DFT results

An In atom (bonded to 6 O; 3.85 Å from the defect) at an O vacancy holding two H (charge +2; as one H on metal and a hydroxyl; the missing O was bonded to 2 Ga and 1 Zn; nearest metals Ga at 1.8 Å, Zn at 2.0 Å, Ga at 2.7 Å, Zn at 3.1 Å and Zn at 3.6 Å) in low-density amorphous structure of InGaZnO$_{4}$ at 5.24 grams per cubic centimetre was studied in r2SCAN (remark: not checked against measurements; a learned potential made the glass; without the cell's charged background, about 0.2 eV higher per unit of positive charge; with the core hole its sign may differ), where its initial-state contribution to the In 1s binding energy shift from the average over In atoms in the defect-free film equals 0.01 eV and its In 1s binding energy shift without final-state effects, relative to the same atom in the absence of the defect equals 0.11 eV.